Compound  Functional  Remark  Result
P4/nmm BiOI(001) on I41/a SrWO4(001)  r2SCAN+rVV10 with HSE06 band edges  -  valence-band offset (BiOI minus SrWO4) 1.21 eV; conduction-band offset (BiOI minus SrWO4) -2.73 eV
Rh2Si on AlGaSb2(001)  r2SCAN with HSE06 band edges  this method failed a lab check: a barrier's change between two contacts on one III–V crystal; this method failed a lab check: a barrier's change between two nitrides or other such compounds on Si or Ge  electron barrier height 0.516 eV; hole barrier height 0.332 eV
P4bm Ba2TiSi2O8(110) deposited on Pmc2_1 AlInN2(100) [wurtzite (11-20)], lattice match 2  r2SCAN+rVV10  -  W_sep 1.60 J/m²; shortest film–substrate distance 1.77 Å; interface dipole Δ 0.150 eV
Cu(111) on Ti-ended Ti2AlN(0001) (211 MAX structure)  r2SCAN+rVV10  -  W_sep 4.39 J/m²; work of adhesion (limited to the metal's work of cohesion) 3.71 J/m²; Young's contact angle 0 degrees; metal–substrate distance 2.21 Å